First-principles data

Crystal; Space group; Case; Functional; Remark; Result
N1 Re2 Ru1; P-6m2, No. 187; -; r2SCAN; -; enthalpy of formation -0.02 eV per atom
Sc₃CH₃F₈; Cm, No. 8; -; HSE06; -; theoretical minimum direct band gap 4.76 eV
Ga1 Ge2 Ru3; Cmmm, No. 65; -; r2SCAN; -; enthalpy of formation -0.29 eV per atom
Cd7 In1 P16; P1, No. 1; nonmagnetic calculation; r²SCANh; -; theoretical Eg 1.06 eV
Li1 O3 Ru1; C2/m, No. 12; -; HSE06; -; theoretical Eg 2.44 eV
Ni6 Rh3 Sb7 Te5; P31m, No. 157; (0001) face, slab: large; the study of adsorption in BEEF-vdW (on RPBE's structures); -; "BEEF-vdW ensemble uncertainty in the C adsorption energy 0.26 eV; BEEF-vdW ensemble spread in ΔE_ads(CH₃) 0.17 eV; standard deviation of E_ads(C) − E_ads(CH₃) over the BEEF-vdW ensemble 0.30 eV"
C2 F2 Sb1 Sc4; P6₃/mmc, No. 194; -; r2SCAN; -; "mean surface energy of the equilibrium morphology 0.37 J/m2; fractional area of the dominant set of symmetry-equivalent faces on the Wulff polyhedron 77 %; Wulff shape flatness 6.28; equilibrium crystal shape (ECS) elongation 1; equilibrium morphology sphericity 0.55; formation energy E_f of 5 nm NPs -1.804 eV per atom"
Ge3 La1; Cmcm, No. 63; dilute limit of Ga doping; r2SCAN; -; "solution enthalpy ΔH_sol of gallium 0.07 eV; dissolution energy of gallium at saturation 0.36 eV; misfit volume of Ga 6.2 Å³; excess of the dissolution enthalpy at saturation over its element-referenced value 0.29 eV"
Zr2CuAs; P21/m; -; r2SCAN; -; "shear modulus of elasticity 82 GPa; Young's modulus E 205 GPa"
Al3 Cu3 Hg2 Te8; P-4, No. 81; -; r2SCAN; -; "shear modulus of elasticity 22 GPa; Young's modulus E 59 GPa"
O6 Pb1 Sn1 Ti1; P4₂nm, No. 102; -; r²SCAN+rVV10; -; cell volume per atom 12.0 Å³ per atom
Be1 Nb1 Ru1; Pmma, No. 51; -; r2SCAN; -; cell volume per atom 13.0 Å³ per atom
CuRuO2; R-3m; (11-23) surface; LDA; -; surface energy γ 1.49 J/m2
Ba2 Bi2 O5; P-3, No. 147; -; HSE06; -; theoretical Eg 4.01 eV
Hg2Ta2O7; Fd-3m; -; r²SCANh; -; cell volume per atom 13.0 Å³ per atom
Ge2 I6 Sn1; Fdd2, No. 43; -; r²SCAN+rVV10; -; enthalpy of formation -0.36 eV per atom
gadolinium ruthenate (Gd₂Ru₂O₇); Fd-3m, No. 227; -; r2SCAN; -; enthalpy of formation -2.40 eV per atom
Cd3 Cs2 S4; Pnma, No. 62; (201) face; r²SCAN+rVV10; -; surface energy γ 0.52 J/m2
CaIr2Si2; Pnma; -; r²SCAN, harmonic; -; "min. optical phonon freq. at Γ (DFT-r2SCAN, neg. if imag.) 35 cm^-1; largest vibrational wavenumber at the Brillouin-zone centre (r2SCAN, LO shift omitted) 467 cm^-1; ω_min at cell-doubling q-points (r2SCAN, negative if imaginary) 28 cm^-1; frequency of the most unstable phonon mode from r2SCAN (negative, or 0 if all modes are stable) 0 cm^-1; highest phonon frequency calculated with r2SCAN 467 cm^-1; ⟨ωph⟩ (r2SCAN) 219 cm^-1"
Al7 Cu1 O48 Ta16; Cmmm, No. 65; -; HSE06; -; theoretical Eg 0.96 eV
Cd2 I1 P1; I-42d, No. 122; -; r2SCAN; -; bulk modulus B 35 GPa
Al6 Ba1 Mg6 O20 Ti2; R-3, No. 148; -; r²SCANh; -; cell volume per atom 9.8 Å³ per atom
Ca3AuAl3Ge2; P-62m; -; r²SCAN+rVV10; -; "shear modulus of elasticity 59 GPa; Young's modulus E 140 GPa"
F1 Ga1 O1; P4₁2₁2, No. 92; nonmagnetic calculation; r²SCAN+rVV10; -; "ρ 5.39 g/cm³; E_coh 4.70 eV per atom"
carbon dioxide (CO₂); Pa-3, No. 205; -; r²SCAN+rVV10; -; "EST(h⁺) 0.04 eV; STH level depth 0.55 eV"
B1 Bi1 Hf7 O32 Si7; Pmm2, No. 25; (010) face; HSE06, as a correction to r²SCAN+rVV10; -; "IP (HSE06) 8.80 eV; EA (HSE06, most stable surface) 7.14 eV"
O12 Sn1 V4; C2, No. 5; -; HSE06; -; "theoretical minimum direct band gap 4.34 eV; theoretical electronic band gap Eg with SOC included 4.22 eV"
W7Sb4S14; P-3; -; r²SCAN+rVV10; -; net magnetic moment μ 0.00 μ_B/atom
Ba6 Hf1 Mg2 Mn1 Mo2 O18; Immm, No. 71; -; r2SCAN; -; "ρ 6.60 g/cm³; energy relative to competing phases 34 meV/atom; E_coh 5.86 eV per atom"
SmTaON2; Pmn21; -; r2SCAN; 4f levels left out; theoretical minimum direct band gap 1.83 eV
Sc3RuC4; Immm; (112) surface; PBEsol; -; electron work function 3.55 eV
CsRbTe; F-43m; -; r²SCAN+rVV10; -; enthalpy of formation -1.20 eV per atom